Computed values

- addition MoO2I2(g) + SiH4(g) → MoH(O)(SiH3O)I2(g): ωB97X-D3(BJ) q(Mo) (Hirshfeld, reactant 1) 0.75 e, R_Si–H (reacting bond in reactant 2) 1.48 Å, Si–H Mayer bond order in the second reactant (reacting bond) 0.96, Hirshfeld charge at the Si center of the second reactant 0.29 e
- HCO adsorbed on Ru(10-15): optB88-vdW//rev-vdW-DF2 (remark: the same calculation in rev-vdW-DF2 missed its lab check) E_form (ref. CH4(g), H2O(g), H2(g)) 0.71 eV
- OH-terminated 4H-SiC(0001) (one OH per surface Si atom), HfCl4 adsorbed, supercell area of 0.98 nm²: transition-state theory on HSE06-D3(BJ)//r2SCAN+rVV10 (remark: not checked against measurements; on the hexagonally stacked one of this polytype's two terraces) Arrhenius E_des for intact molecular desorption at 250 °C 1.22 eV, log10 of the first-order rate constant for molecular desorption in s⁻¹ at 150 °C 3.5, log10 of the first-order rate constant for molecular desorption in s⁻¹ at 250 °C 6.3, log10 of the first-order rate constant for molecular desorption in s⁻¹ at 350 °C 8.2, log10 of the first-order rate constant for molecular desorption in s⁻¹ at 450 °C 9.5
- Lu/Ta co-substituted Hf0.5Zr0.5O2 (monoclinic, P21/c) with cation fractions of 6.25% and 6.25%, respectively, no applied stress, one SQS realization with cell contents Hf14Zr14Lu2Ta2O64: DFT-LDA one third of the trace of the static dielectric tensor at fixed strain 18.7, smallest principal component of the clamped static dielectric tensor 15.2, middle principal static relative permittivity at fixed strain 19.6, highest principal component of the static clamped-strain permittivity 21.5
- hydroxylated (-111) face of monoclinic-phase HfO2 with singly coordinated OH at 2.3 nm⁻² and bridging OH at 2.3 nm⁻², band of the bend of CH bonded to two C (mixed with the C-C stretch of CH bonded to two C; skeletal bend at C bonded to two C and N; the 2nd highest in wavenumber of 9 such; one mode per cell) at the reacting site after the step OH* + aniline → NHPh* + H2O, simulation cell of 1.3 nm²: rev-vdW-DF2 (remark: such values missed their lab check in r2SCAN+rVV10; the product may have lower forms) harm. freq. 1435 cm-1
- a-Si2N2O surface with 1.7 NH2 nm⁻², 3.4 OH nm⁻² and 3.4 NH nm⁻², reaction N-H* + SnCl4 → N-SnCl3* + HCl, supercell area of 1.18 nm²: r2SCAN+rVV10 (remark: this method missed its lab check on barriers; a higher saddle may lie on the way; its edge-sharing tetrahedra may be unusually reactive; one patch of a glass that a learned potential made; the slab has a lower form) activation barrier from the adsorbed state 0.88 eV, transition-state energy referenced to the reactants at infinite separation -0.51 eV
- RhAl in #221, C bound to the Al vacancy, C coordinated by 1 Al and 4 Rh: r2SCAN+rVV10 on rescaled r2SCAN geometries (remark: not checked against measurements) Eb of interstitial C to the vacancy (no ZPE, Eb > 0 for attraction) 0.60 eV, trapping energy of interstitial carbon at the vacancy (positive if trapping is favourable, including r2SCAN zero-point energy) 0.63 eV
- monoclinic ZrO2 (P21/c) containing Nb substituents at 12.5% of cation sites, with charge neutrality kept by cation vacancies at 3.12% of cation sites, no applied stress, one SQS realization with cell contents Zr27Nb4O64: r2SCAN+rVV10 effective coordination number of Nb 5.6, average bond length lav of Nb 2.003 Å, effective coordination number of Zr 6.7, average bond length lav of Zr 2.138 Å, effective coordination number of O 3.3, average bond length lav of O 2.119 Å
- O-site N dopant in amorphous InGaZnO (In/Ga/Zn = 1/2/1), where the host O had bonds of 1.85 Å to Ga, 1.94 Å to Zn and 2.27 Å to In: HSE06 hybrid DFT (remark: a learned potential made the glass; not checked against measurements, and a related check on crystals missed; one site in one model) ΔE for filling V_O with ½N2 (q = 0 → -1, EF = E_CBM, negative if favorable) 0.41 eV, ΔE for filling V_O with ½N2 (q = +2 → -1, EF = E_CBM, negative if favorable) -0.75 eV
- amorphous In-Ga-Zn oxide (In:Ga:Zn = 1:3:2), O atom (neighbours Ga at 1.85 Å (which has 4 O), Ga at 1.87 Å (4 O), In at 2.13 Å (5 O)), defect-free, quenched sample 7: r2SCAN meta-GGA (remark: not checked against measurements; a learned potential made the glass) initial-state O 1s binding energy relative to the average for oxygen in the defect-free film 0.32 eV
- clean Pd(111) surface, etch step CCl4(g) → CCl3 (on 2 Pd) + Cl (on 3 Pd), where the CCl3 is held only through its Cl, with no bond from its C to the surface (CCl4 breaking its C-Cl bond), cell area 1.05 nm²: rev-vdW-DF2//r2SCAN+rVV10 (remark: not checked against measurements; a barrierless path may exist; a far lower form of the product probably exists; its electronic state is in doubt) transition-state energy relative to the final state, ETS − EFS 0.13 eV
- O vacancy near the amorphous SiO2/amorphous InGaZnO4 interface, distance to interface 1 = 2.2 Å, in a-InGaZnO4, neighbors 1 × Ga, 1 × In, 1 × Zn, EF − E_VBM(a-InGaZnO4) = 0, μ from the O2 molecule: HSE06 hybrid DFT (remark: one site in one model; a lower structure may be missing; not checked against measurements) formation energy of the defect with charge q = +2 -1.54 eV
- amorphous SiO2 with 4.1 OH/nm², reaction CF3COOH → O2CCF3* + H* (opening one of the surface's Si-O bonds), supercell area of 1.45 nm²: r2SCAN+rVV10 (remark: this method missed its lab check on barriers; a lower path may exist; one patch of a glass that a learned potential made; the slab has a lower form) activation barrier from the adsorbed state 1.47 eV, transition-state energy referenced to the reactants at infinite separation 0.45 eV
- RuAl(110) + 12.0 O/nm² (adsorbed on the bare surface), reaction H2O(g) → O(surface) + H2(g), cell area 1.00 nm²: rev-vdW-DF2//r2SCAN+rVV10 (remark: r2SCAN+rVV10 missed its lab check; a rebuilt layer, which a real surface needn't reach; r2SCAN+rVV10's magnetism here may be an artefact; this coverage is unstable against its neighbours, or a lower structure was missed) ΔEr averaged over coverage from 0 to this value -1.14 eV
- Si2H6 adsorbate on a hydroxylated monoclinic ZrO2(-111) surface with a bridging OH coverage of 4.5 per nm², not dissociated, surface concentration 0.75E14 cm-2: r2SCAN+rVV10 (remark: a bond of the surface opens) adsorption-induced deformation energy of the surface 1.08 eV, distortion energy of the adsorbate, E_dist,ads 2.07 eV, interaction energy (E_int) of the distorted fragments, adsorbate and surface -3.98 eV, nonlocal dispersion contribution to the adsorption energy -0.38 eV
- a-InGaZnO4, Ga atom (bonded to 4 O; 3.93 Å from the defect) at an O vacancy (charge 0; the missing O was bonded to 2 In and 1 Ga; nearest metals In at 1.9 Å, In at 1.9 Å, Ga at 3.0 Å, In at 3.1 Å and Ga at 3.5 Å): r2SCAN meta-GGA (remark: not checked against measurements; a learned potential made the glass; with the core hole its sign may differ) initial-state Ga 1s binding energy relative to the average for gallium in the defect-free film 0.21 eV, ΔEB(Ga 1s, initial state) with respect to the same site in the defect-free cell 0.06 eV
- aqueous oxidation of the Si-C bond of SiF3-CH3 (a cluster model of a low-k organosilicate) by HO2⁻, explicit solvation by 3 extra waters, 1 molar etchant, oxidation in more than one elementary step: ωB97M-V/C-PCM//B3LYP-D4 (remark: this method missed its lab check) G(reactant complex) − G(separated reactants) at 25 °C 37.6 kJ mol⁻¹, relative Gibbs energy of the intermediate adduct (25 °C, separated reactants taken as zero) -32.1 kJ mol⁻¹, free energy of the product complex with respect to the isolated reactants at 25 °C -395.6 kJ mol⁻¹
- gas-phase dissociative ionization e⁻ + nPrCHO → CH2CHO + C2H5⁺ + 2 e⁻, parent molecule: butanal: B2GP-PLYP-D3(BJ)//ωB97X-D3(BJ) (remark: this method's mean absolute error is over its lab check's limit) thermochemical threshold at 0 K 11.50 eV
- isolated neutral Kr–Te atom pair, lowest state found, classical two-body scattering using the repulsive portion of V(R), COM collision energy: scalar-relativistic CCSD(T) (remark: not checked against measurements) momentum-transport cross section for collisions at 100 eV 5.48 Å², momentum-transport cross section for collisions at 300 eV 3.35 Å², momentum-transport cross section for collisions at 1000 eV 1.83 Å², momentum-transport cross section for collisions at 3000 eV 0.956 Å²
- CH3CH2CH* decomposition to CH3CH2C* + H* over Mo/N-terminated β-Mo2N(001): r2SCAN+rVV10//rev-vdW-DF2 (remark: not checked against measurements) reaction energy relative to isolated adsorbed species, without coadsorbate interactions -0.58 eV
- gaseous B(CH2SiMe3)Cl2, name: dichloro(trimethylsilylmethyl)borane: r2SCAN-D4//ωB97X-D3(BJ) (remark: not checked against measurements; the ion is at best metastable) adiabatic electron affinity 0.16 eV, VDE of the anion 1.25 eV
- H2Se adsorption on OH- and H-covered Si(100)-2×1, one OH and one H per dimer, all OH on the same side of the row, not dissociated, surface concentration 0.85E14 cm-2: HSE06-D3//r2SCAN+rVV10 (remark: not checked against measurements) energy of adsorption, negative when adsorption is favorable -0.44 eV
- the gas-phase dissociative electron attachment e⁻ + SH(OEt) → SH + OEt⁻: B2GP-PLYP-D3(BJ)//ωB97X-D3(BJ) (remark: not checked against measurements) thermochemical threshold at 0 K 0.87 eV
- NiSi in #62, Si self-interstitial (Si_i), in an interstitial hole (non-split), lowest formation energy among the sites found: r2SCAN + dilute-defect thermodynamics with r2SCAN vibrations (remark: not checked against measurements) log₁₀ of the thermal-equilibrium defect concentration per lattice site at 400 °C at exact stoichiometry -23.8, log10 ceq (per lattice site) at 400 °C, Ni-rich by 0.2 at.% -29.2, log10 ceq (per lattice site) at 400 °C, Si-rich by 0.2 at.% -17.6
- the gas-phase dissociation InBr3(thf)⁻ → InBr2(thf)⁻ + Br, thf: tetrahydrofuran: ωB97M-V//ωB97X-D3(BJ) (remark: not checked against measurements) dissociation energy D_0 2.11 eV
- gas-phase EI fragmentation pathway GaH2Br + e⁻ → GaHBr + H⁺ + 2e⁻: B2GP-PLYP-D3(BJ)//ωB97X-D3(BJ) (remark: not checked against measurements) thermochemical threshold at 0 K 16.79 eV
- SiO2 on (111) silicon, O vacancy (charge 0; 5.1 Å into the amorphous SiO2 from the interface; nearest its centre are Si at 1.3 Å, Si at 1.4 Å and O at 2.3 Å) in a stack: PBEsol on HSE06 geometries (remark: atoms' shifts narrowly missed their lab check; one small model of the interface) defect-induced initial-state Si 2p core-level shift for one atom 1.3 Å from the defect center -0.09 eV, defect-induced initial-state Si 2p core-level shift for one atom 1.4 Å from the defect center -0.14 eV, defect-induced initial-state O 1s core-level shift for one atom 2.3 Å from the defect center 0.07 eV, defect-induced O 1s XPS binding energy shift in the initial-state approximation for the one atom of the lower-valued of 2 types located 2.4 Å from the center of the defect 0.02 eV, defect-induced initial-state O 1s binding-energy shift for one atom 2.4 Å from the defect center (higher-valued of 2 site types at that distance) 0.11 eV, defect-induced O 1s XPS binding energy shift in the initial-state approximation for the one atom of the lower-valued of 2 types located 2.5 Å from the center of the defect -0.05 eV
- Mo in #229, free-standing (110) nanofilm (thickness 1.78 nm), 8 atomic planes, ordered array of 7.1 N adatoms per nm² on the upper surface, at 300 K, current flow in the [001] direction: PBEsol on rescaled r2SCAN geometries (remark: not checked against measurements) Sharvin conductance per unit width 21.3 G₀/nm, Sharvin conductance per unit cross section GSh/A 0.933 ×10¹⁵ S/m², ballistic conductance per area normalized to the bulk value 0.711, ratio of electrical conductivity to that of the bulk for a common constant relaxation time 0.546, ballistic conductance relative to the clean film along the same crystal direction 0.662
- B-doped wurtzite Al0.67Sc0.33N with B on 8.33% of cation sites, (0001) film, 0% epitaxial strain, one Al28Sc16B4N48 SQS supercell, single-domain state: DFT (PBEsol) (remark: not checked against measurements) e33 piezoelectric coefficient 2.34 C m⁻², e31 piezoelectric coefficient -0.85 C m⁻², e15 piezoelectric coefficient -0.25 C m⁻², piezoelectric modulus e31,f of a laterally clamped film -2.53 C m⁻²
- gas-phase dissociative ionization e⁻ + Ti(OMe)4(OH2) → Ti(OMe)3(OH2) + OCH3⁺ (rearranged) + 2 e⁻: r2SCAN-D4//ωB97X-D3(BJ) (remark: not checked against measurements) thermochemical threshold at 0 K 11.50 eV
- Si32P4O74 supercell representing PSG with Si/P = 8, one H2 molecule, at one supercell's bottleneck, ringed by 9 Si, 2 P and 11 O atoms and centred 1.42 Å from the nearest atom of the empty host, with a closest H–O contact of 1.98 Å: r2SCAN+rVV10 (remark: the glass is a bond-switching model) jump distance 3.9 Å, net displacement of the most displaced host atom in the barrier-crossing event 0.7 Å, barrier height of that single hop above the higher of its two minima, at coarser numerical settings 0.35 eV, energy barrier for that single jump from its lower-energy side at coarser settings 0.53 eV
- gas-phase reaction TaI5 + H2S → TaI4(SH) + HI: ωB97M-V//PBE0-D3(BJ) (remark: not checked against measurements; the barrier from the reactants' complex may be much higher) enthalpy of activation, ΔH‡, at T = 298 K for a single step, with separated reactants as the zero of enthalpy 25.1 kJ mol⁻¹, activation Gibbs energy ΔG‡ at 298 K and 1 bar for a single step, with separated reactants as the zero of energy 71 kJ mol⁻¹, activation Gibbs energy ΔG‡ at 500 K and 1 bar for a single step, with separated reactants as the zero of energy 103 kJ mol⁻¹, activation Gibbs energy ΔG‡ at 700 K and 1 bar for a single step, with separated reactants as the zero of energy 134 kJ mol⁻¹